- ordered GaSb<sub>0.5</sub>As<sub>1.5</sub> in Imm2: PBEsol+D3(BJ) DOS near E<sub>F</sub> (about ±0.2 eV) 0.204 states/eV per atom
- RbVCrO6 in Imma, at 6 GPa: B3LYP calculated E<sub>gap</sub> 1.93 eV
- 2H-silicon carbide: PW91 (remark: doubtful: it includes the strain energy of another functional's geometry) formation energy -0.28 eV/atom [experiment: SiC (phase not stated): formation enthalpy = -65.3 kJ/mol (298 K, marked uncertain)]
- BaZrO<sub>2</sub>Se in P4/mmm, under an applied pressure of 2.5 GPa: DFT (PBEsol) calculated E<sub>g</sub>^dir 1.909 eV
- K<sub>2</sub>AgSbBr<sub>6</sub> in Fm-3m, under an applied pressure of 3 GPa: HSE06@PBE calculated E<sub>gap</sub> 1.30 eV
- GeSi5C6 in P3m1, +1.5% uniaxial strain along [11-20]: DFT-LDA directional harmonic mean hole mass ⟨1/m<sub>h</sub>*⟩⁻¹ 0.595 m₀, elastic strain energy 3.274 meV per atom, stress along the uniaxial loading direction (positive for tension) 6.642 GPa
- Au3Cd in Pm-3m, at 12 GPa: AM05 (remark: without LO-TO splitting) highest-frequency Γ mode without LO–TO splitting 178 1/cm
- ordered Ga<sub>0.5</sub>Al<sub>0.5</sub>N in P3m1, +1.6% equibiaxial strain in (0001): DFT (r2SCAN) elastic strain energy 7.732 meV per atom, average of the two in-plane principal stresses (tension taken as positive) 7.139 GPa
- rock-salt strontium selenide, under an applied pressure of 8 GPa: HSE06@PBE calculated E<sub>gap</sub> 2.83 eV [experiment: SrSe (NaCl type, Fm-3m) at ambient pressure: optical gap = 3.73 eV (300 K, absorption edge)]
- ordered In<sub>0.75</sub>Ga<sub>0.25</sub>Se, 2D sheet, both in-plane lattice constants changed by +2%: revPBE+D3 (remark: doubtful) EA 4.07 eV
- CaMgCl<sub>4</sub> in C2/m, +2% [010] uniaxial strain: PBE+D3(BJ) lowest optical-branch frequency at the BZ center (negative for an imaginary mode) 80.36 1/cm
- B2 TiRu in Pm-3m: DFT (PBE) DOS near E<sub>F</sub> (about ±0.2 eV) 0.270 states/eV per atom, average band velocity magnitude at E<sub>F</sub> 6.316 10⁵ m/s, polarization-averaged intraband plasma energy 4.686 eV, (ρλ)_avg over directions 15.73 10⁻¹⁶ Ω m²
- CrTiNbN<sub>3</sub> in P-3m1, P-3m1 configuration, 0% heteroatomic pairs: MS2 DOS near E<sub>F</sub> (about ±0.4 eV) 0.388 states/eV per atom, degree of spin polarisation around E<sub>F</sub> -8.49 %, highest spin moment of any atom 2.392 μB
- ordered ReS1.5Se0.5 in P3m1: PBE+D3(BJ) elastic stiffness c33 74.34 GPa, elastic stiffness c44 23.38 GPa, ν<sub>H</sub> 0.249
- SnZnTe2, sheet, +3% biaxial strain in its plane: LAK m<sub>e</sub>* 0.15 m₀
- EuGa6Na in P4/mmm: DFT (PBE) volume 20.2 A^3/atom